Compound & Symmetry & Case & Method & Result \\
\hline
Zr₂Si & I4/mcm & substitutional Ir impurity at the Zr site (Ir_Zr), 1 in 16 & r2SCAN+rVV10 & density of states within about 0.4 eV of the Fermi energy 0.545 states/eV per atom \\
Zr₂FeAl₃ & R3̄m & neutral Al antisite on the Zr site (Al_Zr), 24-atom cell & GGA-PBEsol & density of states within about 0.4 eV of the Fermi energy 0.840 states/eV per atom; spin polarization around the Fermi energy -14.85 %; total magnetization of the cell 6.681 Bohr magnetons; largest atomic spin magnetic moment 1.788 Bohr magnetons \\
A15 Mo₃Pt & Pm3̄n & - & GGA-PBEsol & density of states within about 0.4 eV of the Fermi energy 0.994 states/eV per atom \\
Au3Cu5 & Cmmm & - & r²SCAN & density of states within about 0.4 eV of the Fermi energy 0.267 states/eV per atom \\
TaNbRu₄Rh₂ & P4/mmm & - & optPBE-vdW & density of states within about 0.4 eV of the Fermi energy 0.955 states/eV per atom \\
Hf₂Ti₂Se₅Te₃ & Pm & - & DFT-LDA & density of states within about 0.4 eV of the Fermi energy 0.389 states/eV per atom \\
Pd₃Au₈ & C2/m & - & GGA-PBEsol & density of states within about 0.4 eV of the Fermi energy 0.330 states/eV per atom \\
FeNi₇ & P4/mmm & neutral Fe antisite on the Ni site (Fe_Ni) (site 3 of 3), 32-atom cell & r²SCAN & density of states within about 0.4 eV of the Fermi energy 0.860 states/eV per atom; spin polarization around the Fermi energy -67.29 %; total magnetization of the cell 34.29 Bohr magnetons; largest atomic spin magnetic moment 3.167 Bohr magnetons \\